| crystal | system | method | I-C separation at the saddle point (bond broken in the reaction) [angstrom] | lower bound on the imaginary-mode wavenumber of the transition state [1/cm] |
|---|---|---|---|---|
| bare GaP(110) | etch step CF3I(g) → CF2 (on 1 Ga) + F (on 1 Ga) + I (on 1 P) (CF3I breaking its C-I bond), 1.25 nm² cell | r2SCAN+rVV10 | 2.68 | 127 |